Calculations on Ca2NdTaO6 (space group P21) with HSE06 yield a formation energy of -3.2 eV/atom.
With r2SCAN, we obtain for Sc2MnH6 (space group Fm-3m, No. 225) a shear modulus of 53 GPa and a Young's modulus of 137 GPa.
With r2SCAN, we obtain for Ba3Ir2O9 (space group R-3c) a net magnetic moment of 0.0 μB/atom.
With r2SCAN+rVV10, we obtain for NaAlPH (space group P63mc, No. 186) a bulk modulus of 45 GPa.
Calculations on the (031) surface plane of NaBa3O (space group Amm2, No. 38) with r2SCAN yield a surface energy of 0.2 J/m2.
With r2SCAN, we obtain for Fe8In2Si (space group C2/m, No. 12) a formation energy of 0.0 eV/atom.
Calculations on Y4In4O11 (space group P1, No. 1) with r2SCAN+rVV10 yield a volume of 13 Å³/atom.
Calculations on the (010) surface of BiMg2InN4 (space group Pmn21) with r2SCAN yield a surface energy of 1.1 J/m2.
Calculations on MgV4Se8 (space group F-43m, No. 216) with r2SCAN yield a volume of 21 Å³/atom.
Calculations on CdIn4P4S (space group R3m, No. 160) (temperature: 300, grain: 20) with r2SCAN+rVV10 yield a lattice thermal conductivity in its best direction at 300 K by the Boltzmann equation in r2SCAN of 22.49 W/(m K), a mean lattice thermal conductivity with one isotope of each element at 300 K by the Boltzmann equation in r2SCAN of 20.67 W/(m K), a share of the heat-carrying phonons' scattering that is by four-phonon collisions at 300 K by the Boltzmann equation in r2SCAN of 24.9 %, a free path beyond which half of the heat is carried at 300 K by the Boltzmann equation in r2SCAN of 174.9 nm, a lattice thermal conductivity along a at 300 K by the Boltzmann equation in r2SCAN of 22.49 W/(m K) and a lattice thermal conductivity along b at 300 K by the Boltzmann equation in r2SCAN of 22.49 W/(m K).
Calculations on sanmartinite (ZnWO4) with HSE06 yield a calculated band gap of 4.4 eV.
Calculations on Y3Ga5O12 (space group Ia-3d) with r2SCAN yield a shear modulus of 90 GPa and a Young's modulus of 230 GPa. In experiments on Y3Ga5O12 (Ia-3d), the shear modulus is 92 GPa (garnet, single crystal, average from measured elastic constants, Brillouin scattering) and the Young's modulus is 235 GPa (garnet, single crystal, average from measured elastic constants, Brillouin scattering).
With QSGW with the vertex, we obtain for Al2GeS (space group I-42d, No. 122) a band gap by QSGW with the vertex of 2.04 eV and a least direct gap by QSGW with the vertex of 2.45 eV.
With r2SCANh, we obtain for ordered Hg0.2Cd0.8Te (space group I-4, No. 82) a volume of 35 Å³/atom.
Calculations on ordered AlSb0.125As0.875 (space group F-43m, No. 216) (temperature: 600, carriers: electrons, doping: 19) with r2SCAN yield a ratio of the best axis's peak power factor with electrons at 600 K by AMSET to the worst axis's at that doping of 1.0, a peak figure of merit with electrons at 600 K for an assumed lattice of 0.43, an electrons' deformation potential of 2.0 eV, an electronic permittivity, as AMSET was given it of 8.5, a static permittivity, as AMSET was given it of 10.5 and a polar phonon's effective energy of 48 meV.
With r2SCAN, we obtain for MgCdGe2As4 (space group I-4, No. 82) a density of 4.84 g/cm³, an energy above competing phases of 3 meV/atom and a cohesive energy of 3.01 eV/atom.
With strained cells' levels (r2SCAN, without spin-orbit coupling), we obtain for Cu2CdSiSe2S2 (space group Pmn21) (temperature: 600, bands: hse06, carriers: holes, doping: 19) a holes' deformation potential of 1.4 eV.
With r2SCANh, we obtain for InAl2P3 (space group Imm2) a net magnetic moment of 0.0 μB/atom.
With r2SCAN+U, we obtain for CsCr(SO4)2 (space group C2/m, No. 12) a bulk modulus of 39 GPa.
Calculations on ordered Mg0.75Zn0.25Se (space group P-43m, No. 215) with G0W0 with spin-orbit coupling yield a calculated band gap of 3.9 eV.
With spin-polarised G0W0 from HSE06 (with r2SCAN+U's spin-orbit coupling added), we obtain for inverse spinel FeGa2O4 (space group Imma, No. 74) (start: HSE06) a band gap by G0W0 from HSE06 with spin-orbit coupling of 1.74 eV, a splitting of the conduction edge between the spins by G0W0 from HSE06 with spin-orbit coupling of 0.00 eV and a margin from the conduction edge up to the lowest empty d level by G0W0 from HSE06 with spin-orbit coupling of 2.92 eV.
With r2SCAN, we obtain for the (011) surface of Ni3PtSi4 (space group P21/m) (no spin) a work function of 4.8 eV.
With r2SCAN, we obtain for Sc2GeN (space group P63/mmc, No. 194) a volume of 15 Å³/atom.
With r2SCAN, we obtain for the (010) surface plane of Y3Pt (space group Pnma, No. 62) a surface energy of 1.1 J/m2.
Calculations on monoclinic V2O3 with derived from displacements and Berry phases for the dielectric response (r2SCAN+U) yield a lowest polar vibration of 334 cm⁻¹.
Calculations on changchengite (BiIrS) with r2SCAN yield a density of 12.15 g/cm³, an energy above competing phases of -29 meV/atom and a cohesive energy of 4.44 eV/atom. Measurements on it find a density of 12.41 g/cm³ (pyrite type, 298 K, ordered, X-ray density).
Calculations on the (110) surface plane of MgGa2GeN4 (space group I-42m, No. 121) with r2SCAN+rVV10 yield a surface energy of 2.2 J/m2.
Calculations on the (001) surface plane of Mg2MnPd6 (space group Pnma, No. 62) with r2SCAN yield a surface energy of 1.6 J/m2.
Calculations on the (121) surface plane of Er3TlS (space group Pnma, No. 62) with r2SCAN yield a surface energy of 1.1 J/m2.
With r2SCAN, we obtain for the (0001) surface of Fe2Ni9Sb (space group P-3m1) a surface energy of 1.6 J/m2.
With r2SCAN, we obtain for Mn2Pd4InSb (space group P4/mmm, No. 123) a shear modulus of 30 GPa and a Young's modulus of 84 GPa.
Calculations on K2Ga3 (space group I4/mmm) with r2SCAN yield a density of 3.49 g/cm³, an energy above competing phases of -22 meV/atom and a cohesive energy of 2.27 eV/atom.